First-principles data

| Crystal | Case | Theory | Remark | Result |
|---|---|---|---|---|
| amorphous In-Zn oxide (In:Zn = 1:3) | O atom (bonded to 2 In and 2 Zn; 3.06 Å from the defect) at an O vacancy (charge +2; the missing O was bonded to 4 Zn; nearest metals Zn at 1.9 Å, Zn at 2.1 Å, Zn at 2.4 Å, Zn at 2.9 Å and Zn at 2.9 Å) | LAK on r2SCAN geometries | such values missed their lab check; a learned potential made the glass | quadrupole coupling C_Q of ¹⁷O -1.09 MHz |
| amorphous In-Ga-Zn oxide (In:Ga:Zn = 3:2:1) | O atom (bonded to 1 In, 1 Ga and 1 Zn; 3.21 Å from the defect) at interstitial H (charge +1; as a hydroxyl; nearest metals Ga at 2.5 Å, In at 2.7 Å, Zn at 2.8 Å, Ga at 3.1 Å and In at 3.1 Å) | LAK on r2SCAN geometries | such values missed their lab check; a learned potential made the glass; includes a lasting rearrangement of the glass | quadrupole coupling C_Q of ¹⁷O 5.60 MHz |
| non-crystalline In–Ga–Zn oxide with [In]:[Ga]:[Zn] = 1:1:2 | O atom (bonded to 1 Ga and 3 Zn at 1.85 to 2.15 Å), quenched sample no. 8, free of defects | HSE06 on r2SCAN geometries | such values missed their lab check; a learned potential made the glass | quadrupole coupling C_Q of ¹⁷O 2.77 MHz |
| amorphous InGaO_x (In/Ga = 1/5) | O atom (bonded to 3 Ga; 2.98 Å from the defect) at an O vacancy holding two H (charge +2; as one H on metal and a hydroxyl; the missing O was bonded to 1 In and 2 Ga; nearest metals Ga at 1.8 Å, Ga at 1.9 Å, In at 2.5 Å, Ga at 3.2 Å and Ga at 3.6 Å) | HSE06 on r2SCAN geometries | such values missed their lab check; a learned potential made the glass; the sign means little, as η is near 1 | quadrupole coupling C_Q of ¹⁷O -5.04 MHz |
| amorphous InGaO_x (In/Ga = 2/1) | O atom (bonded to 4 In; 3.53 Å from the defect) at an O vacancy holding one H (charge -1; as H on metal; the missing O was bonded to 2 In and 1 Ga; nearest metals Ga at 1.9 Å, In at 2.1 Å, In at 2.3 Å, In at 3.2 Å and Ga at 3.3 Å) | LAK on r2SCAN geometries | such values missed their lab check; a learned potential made the glass; metals trap two of the electrons, and in HSE06 such forms are almost never as stable as charge +1 | quadrupole coupling C_Q of ¹⁷O 2.97 MHz |
| amorphous GaZnO_x (Ga/Zn = 1/1) | O atom (bonded to 2 Ga and 2 Zn; 3.32 Å from the defect) at an O vacancy holding two H (charge +2; as one H on metal and a hydroxyl; the missing O was bonded to 2 Ga and 1 Zn; nearest metals Ga at 1.5 Å, Zn at 2.4 Å, Ga at 2.5 Å, Zn at 3.1 Å and Zn at 3.3 Å) | HSE06 on r2SCAN geometries | such values missed their lab check; a learned potential made the glass | quadrupole coupling C_Q of ¹⁷O 3.05 MHz |
| non-crystalline In–Ga–Zn oxide with [In]:[Ga]:[Zn] = 1:3:6 | O atom (bonded to 1 In, 2 Ga and 1 Zn; 2.83 Å from the defect) at an O vacancy (charge +2; the missing O was bonded to 1 Ga and 3 Zn; nearest metals Zn at 1.7 Å, Ga at 2.3 Å, Ga at 2.6 Å, Zn at 2.8 Å and Zn at 2.8 Å) | HSE06 on r2SCAN geometries | such values missed their lab check; a learned potential made the glass; includes a lasting rearrangement of the glass | quadrupole coupling C_Q of ¹⁷O -2.05 MHz |
| amorphous GaZnO_x (Ga/Zn = 1/2) | O atom (bonded to 3 Zn; 3.26 Å from the defect) at interstitial H (charge +1; as a hydroxyl; nearest metals Zn at 2.3 Å, Zn at 2.4 Å, Ga at 2.6 Å, Zn at 2.7 Å and Zn at 3.1 Å) | r2SCAN meta-GGA | such values missed their lab check; a learned potential made the glass; includes a lasting rearrangement of the glass | quadrupole coupling C_Q of ¹⁷O 4.90 MHz; field-gradient asymmetry η 0.74 |
| non-crystalline In–Ga–Zn oxide with [In]:[Ga]:[Zn] = 3:1:2 | O atom (bonded to 2 In and 2 Zn; 4.00 Å from the defect) at two interstitial H from a split H2 (charge 0; as one H on metal and a hydroxyl; the metals nearest to either H are Zn at 1.6 Å, Zn at 1.9 Å, Ga at 2.3 Å, Zn at 2.5 Å and In at 2.7 Å) | HSE06 on r2SCAN geometries | such values missed their lab check; a learned potential made the glass; includes a lasting rearrangement of the glass | quadrupole coupling C_Q of ¹⁷O 2.22 MHz |
| amorphous In-Ga-Zn oxide (In:Ga:Zn = 5:1:3) | O atom (bonded to 2 In and 1 Zn; to 3 In and 1 Zn without the defect; 3.34 Å from the defect) at interstitial H (charge +1; as a hydroxyl; nearest metals In at 2.5 Å, Ga at 2.5 Å, Zn at 2.9 Å, In at 2.9 Å and In at 3.1 Å) | HSE06 on r2SCAN geometries | such values missed their lab check; a learned potential made the glass; includes a lasting rearrangement of the glass | quadrupole coupling C_Q of ¹⁷O 5.20 MHz |
| non-crystalline In–Ga–Zn oxide with [In]:[Ga]:[Zn] = 2:1:1 | O atom (bonded to 2 In, 1 Ga and 1 Zn; to 1 In, 1 Ga and 1 Zn without the defect; 2.86 Å from the defect) at an O vacancy with one H 2.6 Å away (charge -1; as H on metal; the missing O was bonded to 1 In, 1 Ga and 2 Zn; the metals nearest to the vacant site are Ga at 1.6 Å, In at 1.7 Å, Zn at 2.2 Å, Zn at 2.3 Å and Zn at 3.6 Å) | HSE06 on r2SCAN geometries | such values missed their lab check; a learned potential made the glass; metals trap two of the electrons, and in HSE06 such forms are almost never as stable as charge +1 | quadrupole coupling C_Q of ¹⁷O 3.76 MHz |
| amorphous InZnO_x (In/Zn = 1/5) | O atom (bonded to 3 Zn; to 4 Zn without the defect; 2.48 Å from the defect) at interstitial H (charge +1; as a hydroxyl; nearest metals Zn at 2.2 Å, Zn at 2.3 Å, Zn at 2.5 Å, Zn at 2.8 Å and Zn at 2.9 Å) | LAK on r2SCAN geometries | such values missed their lab check; a learned potential made the glass | quadrupole coupling C_Q of ¹⁷O 3.84 MHz |
| non-crystalline In–Ga–Zn oxide with [In]:[Ga]:[Zn] = 2:1:3 | O atom (bonded to 1 In and 3 Zn; 2.47 Å from the defect) at an O vacancy holding one H (charge +1; as H on metal; the missing O was bonded to 1 Ga and 2 Zn; nearest metals Ga at 1.8 Å, Zn at 1.9 Å, Zn at 2.1 Å, Zn at 2.9 Å and Ga at 3.3 Å) | HSE06 on r2SCAN geometries | such values missed their lab check; a learned potential made the glass | quadrupole coupling C_Q of ¹⁷O 1.66 MHz |
| amorphous InZnO_x (In/Zn = 5/1) | O atom (bonded to 3 In and 1 Zn at 2.05 to 2.33 Å), quenched sample no. 7, free of defects | r2SCAN meta-GGA | such values missed their lab check; a learned potential made the glass | quadrupole coupling C_Q of ¹⁷O 1.78 MHz; field-gradient asymmetry η 0.63 |
| non-crystalline In–Ga–Zn oxide with [In]:[Ga]:[Zn] = 1:4:1 | O atom (bonded to 3 In and 1 Ga at 2.03 to 2.23 Å), quenched sample no. 7, free of defects | r2SCAN meta-GGA | such values missed their lab check; a learned potential made the glass | quadrupole coupling C_Q of ¹⁷O 2.40 MHz; field-gradient asymmetry η 0.43 |
| non-crystalline In–Ga–Zn oxide with [In]:[Ga]:[Zn] = 1:1:4 | O atom (bonded to 4 Zn at 1.90 to 2.09 Å), quenched sample no. 5, free of defects | r2SCAN meta-GGA | such values missed their lab check; a learned potential made the glass | quadrupole coupling C_Q of ¹⁷O -2.28 MHz; field-gradient asymmetry η 0.56 |
| non-crystalline In–Ga–Zn oxide with [In]:[Ga]:[Zn] = 1:2:1 | O atom (bonded to 1 In and 2 Ga; to 2 Ga and 1 Zn without the defect; 3.03 Å from the defect) at interstitial H (charge +1; as a hydroxyl; nearest metals Ga at 2.5 Å, Zn at 2.5 Å, Zn at 2.6 Å, In at 2.8 Å and Ga at 3.0 Å) | r2SCAN meta-GGA | such values missed their lab check; a learned potential made the glass | quadrupole coupling C_Q of ¹⁷O 5.93 MHz; field-gradient asymmetry η 0.67 |
| amorphous In-Ga-Zn oxide (In:Ga:Zn = 5:1:6) | O atom (bonded to 2 In and 2 Zn; 3.30 Å from the defect) at interstitial H (charge +1; as a hydroxyl; nearest metals Zn at 2.4 Å, Ga at 2.6 Å, Zn at 2.6 Å, Zn at 2.7 Å and In at 2.8 Å) | r2SCAN meta-GGA | such values missed their lab check; a learned potential made the glass | quadrupole coupling C_Q of ¹⁷O 1.39 MHz; field-gradient asymmetry η 0.33 |
| non-crystalline In–Ga–Zn oxide with [In]:[Ga]:[Zn] = 1:3:2 | O atom (bonded to 1 In, 1 Ga and 2 Zn; 2.88 Å from the defect) at interstitial H (charge +1; as a hydroxyl; nearest metals Ga at 2.3 Å, Ga at 2.4 Å, Zn at 2.5 Å, Zn at 2.9 Å and Ga at 3.1 Å) | HSE06 on r2SCAN geometries | such values missed their lab check; a learned potential made the glass; includes a lasting rearrangement of the glass | quadrupole coupling C_Q of ¹⁷O -1.53 MHz |
| amorphous GaZnO_x (Ga/Zn = 5/1) | O atom (bonded to 2 Ga and 2 Zn; 2.92 Å from the defect) at interstitial H (charge +1; as a hydroxyl; nearest metals Ga at 2.4 Å, Zn at 2.6 Å, Ga at 2.6 Å, Zn at 3.1 Å and Ga at 3.1 Å) | r2SCAN meta-GGA | such values missed their lab check; a learned potential made the glass; includes a lasting rearrangement of the glass | quadrupole coupling C_Q of ¹⁷O 3.29 MHz; field-gradient asymmetry η 0.88 |
| non-crystalline In–Ga–Zn oxide with [In]:[Ga]:[Zn] = 2:3:1 | O atom (bonded to 3 Ga; 3.60 Å from the defect) at interstitial H (charge +1; as a hydroxyl; nearest metals Ga at 2.5 Å, Ga at 2.6 Å, Ga at 2.6 Å, Zn at 2.7 Å and In at 2.8 Å) | r2SCAN meta-GGA | such values missed their lab check; a learned potential made the glass | quadrupole coupling C_Q of ¹⁷O 4.40 MHz; field-gradient asymmetry η 0.77 |
| amorphous Ga-Zn oxide (Ga:Zn = 2:1) | O atom (bonded to 3 Ga at 1.82 to 2.03 Å), defect-free, quenched sample 7 | r2SCAN meta-GGA | such values missed their lab check; a learned potential made the glass | quadrupole coupling C_Q of ¹⁷O 5.08 MHz; field-gradient asymmetry η 0.47 |
| Ga2O3 in the amorphous phase | O atom (bonded to 3 Ga; 2.09 Å from the defect) at an O vacancy (charge +2; the missing O was bonded to 3 Ga; nearest metals Ga at 1.4 Å, Ga at 2.0 Å, Ga at 2.3 Å, Ga at 2.7 Å and Ga at 3.3 Å) | r2SCAN meta-GGA | such values missed their lab check; a learned potential made the glass | quadrupole coupling C_Q of ¹⁷O 5.76 MHz; field-gradient asymmetry η 0.64 |
| In2O3 in the amorphous phase | O atom (bonded to 4 In at 2.10 to 2.34 Å) (the lower in coupling of 2 such), quenched sample no. 6, free of defects | HSE06 on r2SCAN geometries | such values missed their lab check; a learned potential made the glass | quadrupole coupling C_Q of ¹⁷O -1.70 MHz |
| amorphous In-Ga oxide (In:Ga = 1:2) | O atom (bonded to 3 Ga; to 4 Ga without the defect; 1.59 Å from the defect) at an O vacancy (charge 0; the missing O was bonded to 1 In and 2 Ga; nearest metals Ga at 1.7 Å, In at 1.8 Å, Ga at 2.4 Å, Ga at 3.4 Å and Ga at 3.4 Å) | HSE06 on r2SCAN geometries | such values missed their lab check; a learned potential made the glass; it may ionize in a larger cell | quadrupole coupling C_Q of ¹⁷O 5.72 MHz |
| amorphous InGaZnO4 (cooled at 3 K/ps) | O atom (bonded to 2 In and 1 Ga; 2.90 Å from the defect) at an O vacancy holding two H (charge +2; as one H on metal and a hydroxyl; the missing O was bonded to 2 In and 2 Zn; nearest metals In at 2.1 Å, In at 2.1 Å, Zn at 2.2 Å, Zn at 2.5 Å and Ga at 3.4 Å) | HSE06 on r2SCAN geometries | such values missed their lab check; a learned potential made the glass | quadrupole coupling C_Q of ¹⁷O 5.41 MHz |
| non-crystalline In–Ga–Zn oxide with [In]:[Ga]:[Zn] = 4:1:1 | O atom (neighbours Zn at 1.91 Å (which has 4 O), In at 2.06 Å (5 O), In at 2.19 Å (4 O); 3.68 Å from the defect) at an O vacancy holding one H (charge -1; as H on metal; the missing O was bonded to 3 In and 1 Zn; nearest metals In at 1.9 Å, Zn at 2.2 Å, In at 2.3 Å, In at 2.5 Å and Ga at 3.2 Å) | LAK on r2SCAN geometries | such values missed their lab check; a learned potential made the glass; it may ionize in a larger cell; metals trap two of the electrons, and in HSE06 such forms are almost never as stable as charge +1 | quadrupole coupling C_Q of ¹⁷O 4.10 MHz; field-gradient asymmetry η 0.47 |
| amorphous InZnO_x (In/Zn = 2/1) | O atom (bonded to 2 In and 2 Zn at 1.97 to 2.35 Å), quenched sample no. 5, free of defects | HSE06 on r2SCAN geometries | such values missed their lab check; a learned potential made the glass | quadrupole coupling C_Q of ¹⁷O 4.44 MHz |
| amorphous InZnO_x (In/Zn = 1/2) | O atom (bonded to 1 In and 3 Zn; 2.63 Å from the defect) at interstitial H (charge +1; as a hydroxyl; nearest metals Zn at 2.4 Å, Zn at 2.5 Å, Zn at 2.6 Å, Zn at 2.7 Å and In at 2.7 Å) | LAK on r2SCAN geometries | such values missed their lab check; a learned potential made the glass | quadrupole coupling C_Q of ¹⁷O 4.78 MHz |
| non-crystalline In–Ga–Zn oxide with [In]:[Ga]:[Zn] = 2:1:2 | O atom (bonded to 2 Ga and 2 Zn; 2.93 Å from the defect) at an O vacancy with one H 2.2 Å away (charge -1; as H on metal; the missing O was bonded to 3 In and 1 Ga; the metals nearest to the vacant site are Ga at 1.6 Å, In at 2.2 Å, In at 2.5 Å, In at 2.5 Å and Ga at 3.4 Å) | HSE06 on r2SCAN geometries | such values missed their lab check; a learned potential made the glass; it may ionize in a larger cell; metals trap two of the electrons, and in HSE06 such forms are almost never as stable as charge +1 | quadrupole coupling C_Q of ¹⁷O 2.82 MHz |
| amorphous InGaO_x (In/Ga = 3/1) | O atom (bonded to 3 In; 2.53 Å from the defect) at an O vacancy holding two H (charge 0; as two H on metals; the missing O was bonded to 2 In and 2 Ga; nearest metals Ga at 1.8 Å, In at 2.3 Å, Ga at 2.5 Å, In at 2.6 Å and Ga at 3.5 Å) | LAK on r2SCAN geometries | such values missed their lab check; a learned potential made the glass | quadrupole coupling C_Q of ¹⁷O 4.49 MHz |